r2SCAN+rVV10 predicts that the reaction [C6H5N]H* + SiH(NMe2)3 → [C6H5N]SiH(NMe2)2* + HNMe2 (SiH(NMe2)3 = tris(dimethylamino)silane) at a full inhibitor layer of aniline (bound by aniline → C6H6N* + ½ H2; 1.9 per nm²) on clean (0001) facet of Ru (supercell area of 1.57 nm²) (remark: not checked against measurements; other bonds change too) has a reaction energy (from the separated reactants to the adsorbed products) of -2.24 eV and a reaction energy (from the separated reactants to the separated products) of -1.78 eV.
optB88-vdW//r2SCAN+rVV10 predicts that the reaction aniline → C6H6N* + H* (by C-H scission, with the H going to the surface's O) on Mo(110), with half a layer of O in threefold hollows (2×1) (1.12 nm² cell) (remark: not checked against measurements) has a reaction energy (from the separated reactants to the adsorbed products) of -0.58 eV.
rev-vdW-DF2 predicts that the reaction Rh(Cp)* + H* → Rh* + CpH* on Rh(211) (remark: this method puts whole depositions too far uphill) has a reaction energy (each species adsorbed separately) of 0.42 eV.
ωB97M-V//r2SCAN+rVV10 predicts that the reaction [CH3O3S]* + Hf(NMe2)4 → NMe2* + [CH3O3S]Hf(NMe2)3 (Hf(NMe2)4 = tetrakis(dimethylamido)hafnium) at a full inhibitor layer of methanesulfonic acid (bound by MeSO3H + OH* → CH3SO3* + H2O; 3.4 per nm²) on a-SiO2 (4.1 OH/nm²) (supercell area of 1.45 nm²) (remark: not checked against measurements; one patch of a glass that a learned potential made; the slab has a lower form) has a reaction energy (from the separated reactants to the adsorbed products) of -1.78 eV.
rev-vdW-DF2 predicts that Ir–F bond scission in IrF* to give Ir* and F* on I-modified Ir(111) (2.9 I adatoms per nm²) (A = 1.03 nm²) (remark: this method puts whole depositions too far uphill) has a reaction energy (each species adsorbed separately) of 0.84 eV.
RPBE//r2SCAN+rVV10 gives the reaction C2H2(g) → C2H2* (addition to dangling bonds; one C atom bonds to each site) at the two atoms of the upper terrace's last dimer (bare Si and bare Si) on clean Si(001)-(2×1) with rebonded SB steps (surface supercell of 4.73 nm²) (remark: not checked against measurements; the steps were kept buckled, though a level form with spins is lower in some methods) a reaction energy (from the separated reactants to the product) of -2.38 eV.